## La-doped layered hexagonal GaN (4.17% of cation sites, layers held flat), zero pressure, one Ga46La2N48 SQS
r²SCAN+rVV10 results
mean Bader charge of Ga: 1.69 e
mean Bader charge of La: 1.83 e
mean Bader charge of N: -1.70 e

## Ge (Fd-3m) substitutionally doped with 1.4×10²¹ cm⁻³ Ga (3.12 at.%), periodic charge-neutral doping, pristine r2SCAN lattice constants, SOC not included, using the L-valley conduction band edge
r²SCAN results
remark: the same calculation in HSE06 missed its lab check
rise of the absorption edge (undoped host with as many holes in rigid bands): 0.923 eV
optical effective mass (undoped host with as many holes in rigid bands): 0.316 m_e
unscreened plasma energy (undoped host with as many holes in rigid bands): 2.44 eV

## the aqueous oxidation of the Ge-Si bond of GeH2(OH)-SiH3 (a cluster model of SiGe) by peracetic acid, 3 further explicit waters, etchant at 1 mol/L, multistep oxidation
LC-ωPBE-D3(BJ)/SMD//B3LYP-D4 results
remark: this method missed its lab check
Gibbs energy of the reactant complex relative to the separated reactants (25 °C): 22.2 kJ/mol
Gibbs energy of the first transition state relative to the separated reactants (Si-O forms, 25 °C): 78.9 kJ/mol
Gibbs energy of the intermediate relative to the separated reactants (with the bond whole, 25 °C): 68.0 kJ/mol
Gibbs energy of the second transition state relative to the separated reactants (Ge-O forms, Ge-Si breaks, O-O breaks and 2 H transfers, 25 °C): 101.7 kJ/mol
Gibbs energy of the product complex relative to the separated reactants (25 °C): -431.2 kJ/mol

## gaseous Si(OH)(OtBu), name: (tert-butoxo)(hydroxo)silicon
ωB97M-V without VV10//ωB97X-D3(BJ) results
dipole moment: 1.28 D

## gas-phase ion-pair formation e⁻ + SiMe2(OH) → SiMe2⁺ + OH⁻ + e⁻
B2GP-PLYP-D3(BJ)//ωB97X-D3(BJ) results
remark: not checked against measurements
thermochemical threshold energy at 0 K: 10.25 eV

## gas-phase reaction Al(CH3CH(CH3)O)(CH3)2 + Si(OCH3)(OSiH3)3 → Al(CH3CH(CH3)O)(CH3O)(CH3) + Si(CH3)(OSiH3)3, second reactant: a molecular model of a methoxy group; surface modeled: silica
r²SCAN-D4//ωB97X-D3(BJ) results
remark: not checked against measurements
reaction enthalpy at 298 K: -26.9 kJ/mol

## gaseous BCl2(OH)⁺, doublet, cation of: dichloro(hydroxy)borane
ωB97X-D3(BJ) results
Hirshfeld charge on the B atom: 0.33 e
least positive Hirshfeld charge on one Cl atom: 0.27 e
most positive Hirshfeld charge on one Cl atom: 0.32 e
Hirshfeld charge on the hydroxo ligand: 0.08 e
Hirshfeld spin population on the B atom: 0.02
lowest Hirshfeld spin population on one Cl atom: 0.46

## first-order saddle point along the gas-phase silylation pathway from BCl3 + Si2Cl6 to BCl2SiCl3 + SiCl4, reaction path with 2S+1 = 1
ωB97X-D3(BJ) results
B-Cl distance (breaking bond): 1.83 Å
B-Cl Mayer bond order (breaking bond): 1.05
Si-Si distance (breaking bond): 2.76 Å
Si-Si Mayer bond order (breaking bond): 0.42
B-Si distance (forming bond): 2.37 Å
B-Si Mayer bond order (forming bond): 0.45

## HfSiO4 (I41/amd), vacancy of O next to a vacancy of Si, charge -3, spin 1/2, about Cs symmetry, nucleus: Hf with 7 O at 1.98 to 2.37 Å, 3.64 Å from the atom with the most spin
DD-PBE0 on HSE06 geometries results
net spin on the atom (in its Voronoi cell): 0.193 electrons

## H3PO4-mediated Si–O bond hydrolysis in Si(OH)2F–OSi(OH)3 (SiO2 cluster model) in water, with 3 extra explicit water molecules and 1 M etchant, via an associative route
LC-ωPBE-D3(BJ)/SMD//B3LYP-D4 results
remark: this method missed its lab check
Gibbs energy of the reactant complex relative to the separated reactants (25 °C): 18.9 kJ/mol
Gibbs energy of the first transition state relative to the separated reactants (Si-O forms, 25 °C): 47.5 kJ/mol
Gibbs energy of the first intermediate relative to the separated reactants (adduct, 25 °C): 36.6 kJ/mol
Gibbs energy of the second intermediate relative to the separated reactants (adduct, 25 °C): 48.0 kJ/mol
Gibbs energy of the product complex relative to the separated reactants (25 °C): 21.9 kJ/mol

## single N-for-O substitution in a low-density model of amorphous InGaZnO4 at 5.24 g/cm³, O site, original bond lengths 1.87 Å (Ga), 2.11 Å (In), 2.15 Å (In), Fermi energy at the CBM, relative to ½N2 and ½O2
HISS results
remark: a learned potential made the glass; not checked against measurements, and a related check on crystals missed; one site in one model
formation energy (charge +1): 6.16 eV
formation energy (charge -1): 3.04 eV

## gaseous CuBr⁺, doublet, cation of: copper monobromide
ωB97X-D3(BJ) results
Cu-Br distance: 2.266 Å